Calculated properties

| crystal | case | method | d_min(C_ads-Ti_surf) [Å] | d_min(O_ads-Ti_surf) [Å] | maximum change in C–O bond length upon adsorption [Å] | largest-magnitude change in C-C bond length on adsorption (signed) [Å] | maximum change in C–H bond length upon adsorption [Å] |
|---|---|---|---|---|---|---|---|
| acetone adsorbed on bare TiN(100) | coverage 0.86 per nm², intact | r²SCAN+rVV10 | 2.26 | 1.83 | 0.235 | 0.012 | 0.010 |